Computed values

r²SCAN ΔSCF on r²SCAN+rVV10 geometries gives a surface W atom (bonded to 10 W, and to C of the adsorbate; level with the adsorbate-free surface's top heavy atom) beside the adsorbed product of the step AlMe2(OiPr) → AlMe(OiPr)* + Me* on adsorbate-free W (110) facet (coverage 0.88 per nm²) (remark: its lab check passed, but had no case like this; the product may have lower forms) a binding energy of the W 4f7/2 photoemission line (zero at the Fermi level, calibrated using one measured line) of 31.16 eV, a W 4f7/2 CLS relative to the substrate component of -0.23 eV, an initial-state term of ΔE_B(W 4f7/2) relative to the substrate line of -0.11 eV and a core-hole screening contribution to the W 4f7/2 BE shift relative to the substrate signal of -0.12 eV.